crystal, symmetry, system, method, remark, result
amorphous Al2O3 with 7.2 OH per nm², -, "reaction [C5H7O2]* + Ru(EtCp)2 → EtCp* + [C5H7O2]Ru(EtCp)* (Ru(EtCp)2 = bis(ethylcyclopentadienyl)ruthenium) at a full inhibitor layer of acetylacetone (enol) (bound by Hacac + OH* → C5H7O2* + H2O; 3.6 per nm²), less one molecule per cell,, 1.11 nm² cell, gas at 10 Pa", transition-state theory on r²SCAN+rVV10, "not checked against measurements; from a constrained structure, not a true saddle; one patch of a glass that a learned potential made; the slab has a lower form; with estimated vibrations", log10 of the first-order pre-exponential factor for reaction of the adsorbed species in s⁻¹ at 250 °C 11.9; log10 of the forward rate constant from the adsorbed state (s⁻¹) at 250 °C -46.5
amorphous Si3N4 with 4.3 NH2 and 4.3 NH per nm², -, "etch step (*N)2SiF2 + H2O(g) → (*N)SiF2(OH) + *NH (H2O breaking the Si-N back bond; once the site has reacted with 1 HF; the site also has a dative bond to *NH), at the Si that starts bonded to F at 1.64, F at 1.68, N at 1.86, N at 1.96 and N at 1.97 Å, whose 1.96 Å bond breaks, 1.16 nm² cell", RPBE//r²SCAN+rVV10, "not checked against measurements; one patch of a glass that a learned potential made; one site of one small amorphous model; other bonds change too; the surface is metastable, as it has a lower form", ΔE_r for the best of the sites examined (separated reactants to product) -3.42 eV
"gaseous tris(N,N'-diisopropylformamidinato)yttrium (Y(iPr-fmd)3)", -, "C atom (bonded to H, N and 2 C; one of 6 alike), isolated molecule", HSE06 ΔSCF on r²SCAN+rVV10 geometries, "its lab check passed, but lacked some of these elements", "E_B(C 1s) (E_vac = 0, calibrated to one experimental line) 290.95 eV; C 1s chemical shift referenced to the carbon atom bonded to 4 H in the free CH4 molecule 0.11 eV"
Si vacancy on Mo/Si-terminated A15 Mo3Si(211), -, "ideal cut, lowest-energy termination", r2SCAN, not checked against measurements; this ideal face wouldn't be stable in equilibrium, effective formation energy at 300 °C relative to the stoichiometric bulk crystal 2.36 eV
gaseous TiI, -, name: titanium monoiodide, binary-encounter-Bethe (BEB) theory on Hartree-Fock orbitals with an ωB97M-V threshold, not checked against measurements; Hartree-Fock's electronic state may differ from DFT's, "σ_ion (total, electron impact, 8 eV) 0.330 Å²; σ_ion (total, electron impact, 10 eV) 1.08 Å²; σ_ion (total, electron impact, 12 eV) 2.58 Å²; σ_ion (total, electron impact, 15 eV) 4.71 Å²; σ_ion (total, electron impact, 20 eV) 7.09 Å²; σ_ion (total, electron impact, 30 eV) 9.37 Å²"
lanthanum-doped wurtzite GaN (33.3% of cation sites), -, "(0001) film at +2% biaxial strain, one quasi-random Ga32La16N48 cell, single domain", r2SCAN, not checked against measurements, elastic stiffness C11 165 GPa; elastic stiffness C12 91 GPa; elastic stiffness C13 87 GPa; elastic stiffness C33 185 GPa; elastic stiffness C44 43 GPa
gaseous In(vinyl)3, -, name: trivinylindium, binary-encounter-Bethe (BEB) theory on Hartree-Fock orbitals with an ωB97M-V threshold, not checked against measurements, peak electron-impact total ionization cross section (TICS) 18.9 Å²; position of the maximum in the electron ionisation cross-section 72 eV
diamond cubic Si, Fd-3m, "interstitial Ca, in the lowest form on its migration path", PBEsol, the same calculation in r2SCAN missed its lab check, Ω_rel for q = +2 with E_F at the valence-band maximum 23.3 Å3; relaxation volume in charge state +2 with the Fermi level at the conduction band minimum 17.2 Å3
MoSSe-on-MoSe2 heterobilayer in AbA CaC registry (Se-Mo-S with Se at the interface), -, "sites lettered from the bottom, anions in capitals, strained to a common lattice", rev-vdW-DF2, not checked against measurements, ΔV (top vacuum − bottom vacuum) -692.2 mV; interlayer shear mode (SM) frequency for rigid layers 18.5 cm^-1; layer-breathing phonon frequency with the layers treated as rigid 30.8 cm^-1
gaseous AlH(NEt2)⁻, -, anion of: (diethylamido)hydridoaluminium, ωB97M-V//ωB97X-D3(BJ), -, ground-state multiplicity 1
β2 phase of the otherwise clean GaAs(001)-(2×4) surface, -, "reaction PH3(g) + CH3* → PH2* + CH4(g) (exchange with a surface group; the molecule's H atom bonds to the surface group's C atom, and the rest of the molecule stays on the surface) at a surface Ga atom at the trench's edge, a neighbouring As bears H, 2.55 nm² cell", transition-state theory on HSE06-D3(BJ)//r²SCAN+rVV10, not checked against measurements, log10 of the reaction rate per free site in s⁻¹ from the gas at 1 Torr and 400 °C -2.9; log10 of the reaction rate per free site in s⁻¹ from the gas at 1 Torr and 550 °C -2.0; log10 of the reaction rate per free site in s⁻¹ from the gas at 1 Torr and 700 °C -1.3; log10(k/s⁻¹) from the adsorbed state at 400 °C 0.7; log10(k/s⁻¹) from the adsorbed state at 550 °C 2.8; log10(k/s⁻¹) from the adsorbed state at 700 °C 4.2
tetragonal P42/nmc HfO2 with Si substituting 6.25% of the cations, -, "clamped to the polar phase's (111) plane at +2% biaxial strain, in its own lowest orientation, one quasi-random Hf30Si2O64 cell", r²SCAN+rVV10, "not checked against measurements; the tetragonal cell is distorted, and is tetragonal only on average", smallest of the three pseudocubic lattice parameters 5.023 Å; middle pseudocubic lattice parameter 5.114 Å; longest pseudocubic lattice parameter 5.198 Å
polar orthorhombic (Pca21) Hf0.5Zr0.5O2 with Zn on 3.12% of the cation sites and compensating vacancies on 1.56% of the O sites, -, "(001) film at 0% biaxial strain, one quasi-random Zr16Hf15ZnO63 cell", r2SCAN, not checked against measurements, unit-cell parameter a 5.260 Å; b-axis length 5.049 Å; unit-cell edge c 5.090 Å
Si-terminated bare CoSi2(111) surface (outermost trilayer Si-Co-Si), -, "surface Si atom (bonded to 3 Co and 2 Si, and to O of the adsorbate; 0.1 Å below the adsorbate-free surface's top heavy atom) beside intact adsorbed W(CO)6, coverage 0.91 per nm²", r²SCAN on r²SCAN+rVV10 geometries, "partly dissociated, with a bond stretched by over 18%; at best metastable, as a reacted form is lower", "Si Bader charge (ground state) 1.10 e; Bader charge on core-ionised Si, counting the hole's positive charge 0.33 e"
gaseous NHiPr⁺, -, "singlet, rearranged, cation of: isopropylaminyl radical", ωB97X-D3(BJ), -, energy of zero-point vibrations 3.016 eV
gas-phase reaction ZrCl2(OH)2 → ZrCl2(OH) + OH, -, -, CCSD(T)//PBE0-D3(BJ), not checked against measurements, bond-breaking enthalpy at 298 K 522.9 kJ/mol
the first intermediate in the aqueous cleavage of the In-As bond of InCl2(H2O)-AsH2 (a cluster model of InAs) by H3PO4, -, "3 further explicit waters, etchant at 1 mol/L, a path on which the metal first binds the new group; at this point: with the bond whole and a new group other than water on the metal", B3LYP-D4/C-PCM, -, distance between the central In and the leaving As 2.587 Å
Ca-Pd compound CaPd5, P6/mmm, r2SCAN structure, r²SCAN with spin–orbit coupling + Boltzmann transport with a constant mean free path, not checked against measurements, "[ρ(B) − ρ(0)]/ρ(0) (orbital, B ⊥ J, mean of three axes, Bλ = 100 T nm) 1.9 %; [ρ(B) − ρ(0)]/ρ(0) (orbital, B ⊥ J, mean of three axes, Bλ = 1000 T nm) 43 %; three-axis-averaged longitudinal orbital magnetoresistance at Bλ = 100 T·nm 0.88 %; three-axis-averaged longitudinal orbital magnetoresistance at Bλ = 1000 T·nm 18 %"
a 6-atom Sb cluster on bare TiN(100), -, "lowest form found, unreacted with the surface", RPBE, the same calculation in r2SCAN+rVV10 missed its lab check, "per-atom dissociation energy of the supported cluster into isolated adatoms 0.35 eV; energy required to detach a single atom from the cluster onto the bare surface as an isolated adatom 0.19 eV; E_bind per atom, free-atom reference (positive = stable) 2.20 eV; E_4 + E_2 − E_N (adsorbed clusters, N the total number of atoms) 0.12 eV; E_3 + E_3 − E_N (adsorbed clusters, N the total number of atoms) -0.05 eV"
reaction Rh(EtCp)(cod)* → Rh(cyclo[CH2CH2CHCHCH2CHCHCH])(EtCp)* + H* on Rh(211), -, "cod: 1,5-cyclooctadiene", RPBE//rev-vdW-DF2, this method puts whole depositions too far uphill, reaction energy with each species adsorbed separately -0.86 eV
wurtzite GaN, P63mc, "Li migration by the interstitial mechanism, path: the lowest for long-range travel along one line, charge +1", PBEsol, not checked against measurements, "lowest principal component of the activation elastic dipole tensor, transition state minus the orientation average of the ground state (positive if the crystal expands) -2.2 eV; ΔP_2 (ΔP_1 ≤ ΔP_2 ≤ ΔP_3), principal values of the saddle-point elastic dipole minus the orientation-averaged ground-state dipole, positive = expansive 3.9 eV; ΔP_max, largest principal elastic dipole of the transition state after subtracting the orientation-averaged ground-state dipole (positive for dilatation of the crystal) 3.9 eV"
polar orthorhombic (Pca21) HfO2 with Ca on 3.12% of the cation sites and compensating vacancies on 1.56% of the O sites, -, "(001) film at -1% biaxial strain, one quasi-random Hf31CaO63 cell, uniform polarization reversal through the tetragonal structure", r²SCAN+rVV10, this method missed its lab check; real films switch at far lower fields, "homogeneous-switching coercive field from the path's steepest slope, forward 15.2 MV/cm; homogeneous-switching coercive field from the path's steepest slope, backward 12.5 MV/cm"
elementary step SiClI3* + * → SiClI2* + I* on NbSi2(10-12) with Si termination, -, -, rev-vdW-DF2, this method missed its lab check; the surface itself rearranges, activation barrier relative to the adsorbed reactant 0.08 eV; apparent activation energy relative to the gas-phase reactant -0.76 eV
supported cluster of 3 ruthenium atoms on bare β-Mo2N(001), -, unreacted with the surface, RPBE, "the same calculation in r2SCAN+rVV10 missed its lab check; rests on an intact structure that is metastable against reacting with the surface; the heaped form may be barely stable, or a saddle", energy of the heaped or upright form less the flat-lying form 1.30 eV
bare bixbyite Y2O3(111), -, "ligand transfer O* + SOCl2 → O-SOCl* + Cl*, which hands Cl to a top Y atom (originally bonded to 5 O), 1.94 nm² cell", r²SCAN+rVV10, not checked against measurements, energy of adsorption before the reaction step (negative if bound) -1.35 eV; product energy with respect to the separated reactants -2.01 eV
non-crystalline In-Ga oxide of metal composition In:Ga = 1:5, -, "Ga atom (bonded to 5 O; 2.39 Å from the defect) at an O vacancy holding two H (charge +2; as one H on metal and a hydroxyl; the missing O was bonded to 1 In and 3 Ga; nearest metals Ga at 1.9 Å, Ga at 2.2 Å, Ga at 2.3 Å, In at 2.5 Å and Ga at 3.6 Å)", r2SCAN, "not checked against measurements; a learned potential made the glass; without the cell's charged background, about 0.2 eV higher per unit of positive charge; with the core hole its sign may differ", Ga 1s XPS binding energy shift (initial-state approximation) referenced to the mean of all Ga sites in the defect-free film 0.47 eV; initial-state Ga 1s core-level binding energy shift relative to the same atom in the defect-free structure 0.34 eV
Cu2O(100) slab with 5.6 bridge-bonded OH per nm² (native Cu oxide model), -, "reaction O-H* + CoCp(CO)2 → O-Co(CO)2* + CpH (CoCp(CO)2 = dicarbonyl(cyclopentadienyl)cobalt), 1.43 nm² cell, gas at 10 Pa", transition-state theory on HSE06-D3(BJ)//r²SCAN+rVV10, r2SCAN+rVV10 missed its lab check on sticking probabilities; its electronic state is in doubt; with estimated vibrations, log10 of the forward rate constant from the adsorbed state (s⁻¹) at 250 °C -5.1
O vacancy in the vicinity of the a-Al2O3/a-ZrO2 interface, -, "0.1 Å into the amorphous Al2O3 from interface 1, total charge +1, reaction: H in the O vacancy → the vacancy + H on a nearby anion", HSE06 + transition-state theory with a kT/h prefactor, one path at one site in one model; an end point may not be fully relaxed; the reactants have a lower arrangement; not checked against measurements, "lg(k_f/s⁻¹), ZPE-corrected, at 125 °C -11.9; lg(k_f/s⁻¹), ZPE-corrected, at 400 °C -1.5"
clean Cu(111), -, "O atom (bonded to 2 H, and to Cu of the surface) of intact adsorbed H2O, coverage 1.14 per nm²", RPBE ΔSCF on r²SCAN+rVV10 geometries, -, "E_B(O 1s) (E_F = 0, calibrated to one experimental line) 533.15 eV"
"nitrogen-substituted ZrO2 in the antipolar orthorhombic Pbca structure (3.12% of anion sites substituted, compensating vacancies on 1.56% of oxygen sites)", -, "stress-free, Zr32O61N2 cell", r2SCAN, not checked against measurements, relative energy with respect to the ferroelectric Pca2_1 phase -7.4 meV per formula unit
ruthenium monoaluminide, Pm-3m, stoichiometric crystal, r²SCAN + transition-state theory with r²SCAN vibrations, this method missed its lab check on diffusion in compounds; uses lower magnetic states in which it wasn't relaxed; a lower path may exist, "diffusion activation energy Q of Al for net transport, not tracer diffusion, at 300 °C 4.67 eV; log10 of the mass-transport (non-tracer) diffusion coefficient of Al in cm²/s at 100 °C -63.4; log10 of the mass-transport (non-tracer) diffusion coefficient of Al in cm²/s at 300 °C -41.4; log10 of the mass-transport (non-tracer) diffusion coefficient of Al in cm²/s at 400 °C -35.3; D_0 of Al for net transport (not tracer diffusion) 0.5 cm²/s; ΔV* for Al diffusion (net transport, not tracer) 1.35 atomic volumes"
"amorphous multicomponent oxide with In, Ga and Zn cations in a mole ratio of 3:1:2", -, "mean spectrum of 8 random O atoms, defect-free, quenched sample 1, 1 eV broadening, energy scale calibrated to ZnO's measured peak", r²SCAN with half a core hole, not checked against measurements; a learned potential made the glass, cross section at the 1st of 2 maxima in the O K-edge NEXAFS spectrum 0.96 Mb; oxygen K-edge photoabsorption cross section at peak 2 of 2 0.86 Mb